Simulation summary

formula; symmetry; system; functional; remark; conduction-band effective mass [mₑ]
SrHfO3 (strontium hafnate); R3m; -; WC; -; 0.46
Ga3AlN4; C2/m; -; GLLB-SC; doubtful; 0.32
TiSiO4; Cmmm; +1% biaxial strain in the (001) plane, other dimensions held; LDA; -; 0.80
Cl6GeK2Sn; Pm; -; LAK; -; 2.17
BiLaO6Sc2; R32; -; PBE; -; 0.51
C2SiTi; P63mc; -; PBE; -; 0.37
Li2NbO6Ta; Amm2; -; PBE; doubtful; 2.75
AlGaO3; Cm; +2.25% biaxial strain parallel to (001), zero out-of-plane strain; PBEsol; -; 0.30
Cd2Mg3Se8Zn3; Cmm2; -; GLLB-SC; -; 0.17
ZrGeO4 (zirconium germanate); R-3m; -; PBEsol; -; 0.80
AlGa6InP8; Pm; uniaxially strained by +1.6% along [010]; PBE+D3(BJ); -; 0.11
CdHgMg2Te4; Cm; biaxial ε∥ = +2%, (010) plane; revPBE+D3(BJ); -; 0.12
GeSe; -; sheet; WC; doubtful; 0.20
Mo3S8W; Pmm2; -; rev-vdW-DF2; doubtful; 0.70
LaNaO6Sn2; Fm-3m; under 10 GPa pressure; LDA; -; 0.27
AgF2Li; P4/mmm; -; PBE; -; 0.48